With hybrid DFT (HSE06), we obtain for Au2ZnSiS4 in Pmn21 (-3.6% isotropic strain within the (001) plane) an a-axis length of 7.180 Å, a b lattice parameter of 7.043 Å, a c lattice constant of 6.547 Å, a D_calc of 6.176 g cm⁻³, a mean distance to the closest neighbouring atom of 2.215 Å and a shortest bond length from S to its first coordination sphere of 2.126 Å.